First-principles data

AgNiSi4 (P4/mmm)
functional: WC
density of states within about 0.2 eV of the Fermi level: 0.367 states/eV per atom

orthorhombic perovskite rubidium niobate
functional: DFT (PBEsol)
remark: doubtful
mean distance to the nearest neighbour: 2.081 Å
shortest distance from O to its first shell of neighbours: 1.868 Å

AuNi3 (R-3m), +2.25% shear, axes [1-100] and [11-20]
functional: r2SCAN meta-GGA
net magnetic moment: 0.5 μB per atom
measured: unstrained Ni0.75Au0.25 (alloy, Fm-3m): saturation moment per atom 0.32 μB (quenched solid solution, from saturation magnetisation extrapolated to 0 K)

PtNi3 (Fm-3m)
functional: DFT (PBE)
formation energy: 0.0 eV per atom

SnSi4 (Cm)
functional: DFT (PBE)
lattice constant a: 13.35 Å
lattice constant b: 4.021 Å
lattice constant c: 9.857 Å
density: 3.326 g/cm³
mean distance to the nearest neighbour: 2.409 Å
β of the conventional cell: 119.3 °

WTiO5 (Pmm2)
functional: SevenNet-0 (machine-learned potential)
lowest optical phonon at the zone centre (negative if imaginary): 30.15 cm⁻¹

W3Mo3Co7 (R3m)
functional: DFT (PBE)
net magnetic moment: 0.1 μB per atom

SnCuAg2 (P3m1), 5 GPa
functional: PET-MAD-S 1.6 (machine-learned potential)
volume: 17 Å³ per atom

HfSnS4 (Cmmm)
functional: DFT (PBEsol)
volume: 22 Å³ per atom

lead zirconate titanate 50/50 (Pb2ZrTiO6) (I4mm), (001)-plane biaxial strain: -2.4%
functional: DFT-LDA
hole mass (harmonic mean over directions): 0.478 m_e

Hg2SSe (Amm2)
functional: r²SCAN+SOC
density of states within about 0.2 eV of the Fermi level: 0.349 states/eV per atom
mean Fermi velocity: 5.477 10⁵ m/s

PtCoFe6 (P4/mmm), (001)-plane biaxial strain: +3%
functional: DFT (PBE)
density of states within about 0.2 eV of the Fermi level: 0.591 states/eV per atom
spin polarisation near the Fermi level: -42.40 %
largest spin moment on one atom: 2.754 μB